formula & symmetry & functional & result \\
\hline
calcium rhodium tin silicide Ca2Rh5SnSi2 & No. 127 & r2SCAN & mean Bader effective charge Q_B of Ca 1.36 e; mean Bader effective charge Q_B of Rh -0.90 e; mean Bader effective charge Q_B of Sn 0.36 e; mean Bader effective charge Q_B of Si 0.72 e \\
Rb3AcNp2O9 & P-3m1 & r2SCAN & formation enthalpy -2.92 eV/atom \\
thallium silver chromium chloride TlAg2CrCl8 & No. 10 & r²SCAN+U+rVV10 & electron density-of-states effective mass 0.62 m0; conduction band effective density of states N_c at 300 K 1.2e+19 cm^-3; ΔE to next CB (same spin) 0.85 eV; hole effective mass m_h* 3.8 m0; m*_DOS,h 7.1 m0; effective valence band density of states (300 K) 4.8e+20 cm^-3 \\
sodium lithium manganese bromide NaLi2MnBr6 & No. 1 & r²SCAN+U+rVV10 & net magnetization 0.19 T \\
Ba2MnSe4 & Pnma & r²SCAN+rVV10 & DOS(E_F) 0.28 per eV per atom \\
LuAP & No. 62 & r2SCAN & mean Bader effective charge Q_B of Lu 2.21 e; mean Bader effective charge Q_B of Al 2.59 e; mean Bader effective charge Q_B of O -1.60 e \\
H2SeZr & No. 160 & r²SCAN with spin–orbit coupling & valence-band spin-splitting energy 55 meV; valence-band linear Rashba/Dresselhaus spin-splitting coefficient 0.50 eV Å; spin-splitting energy ΔE (CB) 37 meV \\
Ra4YIr3O12 & R-3m & r2SCAN & DOS(E_F) 0.37 per eV per atom \\